Task: estimate the r²SCAN result for an O atom (neighbours Ga at 1.89 Å (which has 4 O), Ga at 1.94 Å (4 O), Zn at 2.05 Å (4 O), Zn at 2.12 Å (4 O); 1.91 Å from the defect) at an O vacancy (charge +1; the missing O was bonded to 1 In, 1 Ga and 1 Zn; nearest metals Ga at 1.6 Å, Zn at 1.8 Å, In at 2.0 Å, Zn at 3.4 Å and In at 3.4 Å) in amorphous phase of InGaZnO4 (3 K/ps quench) (remark: not checked against measurements; a learned potential made the glass; this form is never the stable one in HSE06).
Answer: contact hyperfine parameter for O-17 -112 MHz, ¹⁷O hyperfine principal value (smallest in magnitude) -100 MHz, ¹⁷O hyperfine coupling A_yy (intermediate-magnitude principal value) -101 MHz and largest-magnitude principal component of the oxygen-17 hyperfine interaction -135 MHz